We ran PET-OMat-S (machine-learned potential) on the (10-11) facet of heazlewoodite (trinickel disulphide) (8.1 Å slab) and found that its surface energy is 0.7 J/m2.